Simulation summary

crystal, space group, system, method, remark, result
A-La₂O₃, -, ruthenium incorporated on the lanthanum sublattice, r2SCAN with HSE06 band edges, a further charge may be stable, highest stable charge state 3 e
beta-Si₃N₄, -, niobium incorporated on the silicon sublattice, r2SCAN with HSE06 band edges, a further charge may be stable; this method missed its lab check, highest stable charge state 1 e
CuAu-ordered GaAlAs₂, -, "barium incorporated on the aluminum sublattice, alloy with ordered site occupancies", HSE06, not checked against measurements, highest stable charge state 1 e; lowest value of q among the stable charge states -1 e
cubic MgZn₇Se₈, F4̄3m, "germanium incorporated on the selenium sublattice, ordered alloy, 16e site, CN = 4 (Zn), mean bond 2.47 Å", HSE06, a further charge may be stable, highest stable charge state 4 e; lowest value of q among the stable charge states -2 e
Dy2O3, Ia-3, As on O's site, r2SCAN with HSE06 band edges, a charge may not be stable; the carriers may be the host's own; a further charge may be stable; this method missed its lab check, highest stable charge state 7 e
β-Ga2O3, C2/m, interstitial Cl, r2SCAN with HSE06 band edges, a lower state may be missing; a further charge may be stable; the carriers may be the host's own; a charge may not be stable, highest stable charge state 3 e
Ge4SeS3, P-1, "Gd on Ge's site, an ordered alloy, on the 2i site with 3 S neighbours at a mean 2.44 Å", HSE06, a further charge may be stable; this method missed its lab check, highest stable charge state 1 e; lowest value of q among the stable charge states 0.00 e
cubic Zn₄SeS₃, P4̄3m, "iron incorporated on the zinc sublattice, alloy with ordered site occupancies", r2SCAN with HSE06 band edges, a further charge may be stable; this method missed its lab check, highest stable charge state 1 e; lowest value of q among the stable charge states -1 e